Computed values

We ran r2SCAN on zinc-blende SiC (3C, F-43m) with 3.12% V substitution on the Si sublattice (1.5×10²¹ dopants/cm³) (periodic array of neutral dopants, at the undoped r2SCAN lattice, site symmetry -42m, no spin-orbit coupling) (remark: not checked against measurements; another form is close in energy, and other methods may prefer it) and found that its ΔEV on doping (host-core aligned) is -0.113 eV, its retained spectral weight at the valence band maximum (VBM) is 94 %, its V contribution to the valence band maximum is 2.6 %, its minority-spin VBM minus majority-spin VBM is 0.009 eV, its conduction-band shift ΔEc relative to the undoped crystal, aligned at the host cores is -0.003 eV and its Bloch character retained by the conduction band edge is 89 %. We ran HSE06 on r2SCAN geometries on heavily doped BAs (F-43m) with 1.56% substitution of As by C ([C] = 5.7×10²⁰ cm⁻³) (periodic array of neutral dopants, at the undoped r2SCAN lattice, no spin-orbit coupling) (remark: not checked against measurements) and found that its ΔEV on doping (host-core aligned) is 0.068 eV, its retained spectral weight at the valence band maximum (VBM) is 98 %, its C contribution to the valence band maximum is 1.0 %, its conduction-band shift ΔEc relative to the undoped crystal, aligned at the host cores is 0.039 eV, its Bloch character retained by the conduction band edge is 99 % and its CBM weight on C is 0.1 %. We ran r2SCAN on cubic In2O3 (Ia-3) doped with 1.9×10²¹ cm⁻³ Se (6.25% of the In sites) (periodic array of neutral dopants, site beside 6 O, at the undoped r2SCAN lattice, site symmetry 1, no spin-orbit coupling) (remark: not checked against measurements; another form is close in energy, and other methods may prefer it) and found that its ΔEV on doping (host-core aligned) is -0.056 eV, its retained spectral weight at the valence band maximum (VBM) is 73 %, its Se contribution to the valence band maximum is 0.4 %, its conduction-band shift ΔEc relative to the undoped crystal, aligned at the host cores is 0.356 eV, its Bloch character retained by the conduction band edge is 66 % and its CBM weight on Se is 6.2 %. We ran HSE06 on r2SCAN+rVV10 geometries on substitutionally doped 2H-WS2 (P63/mmc, Te on S, site fraction 6.25%, N_Te = 2.3×10²¹ cm⁻³) (bulk layered crystal, periodic array of neutral dopants, at the undoped r2SCAN+rVV10 lattice, no spin-orbit coupling) (remark: not checked against measurements) and found that its ΔEV on doping (host-core aligned) is 0.054 eV, its retained spectral weight at the valence band maximum (VBM) is 96 %, its Te contribution to the valence band maximum is 1.5 %, its conduction-band shift ΔEc relative to the undoped crystal, aligned at the host cores is -0.078 eV, its Bloch character retained by the conduction band edge is 94 % and its CBM weight on Te is 4.9 %.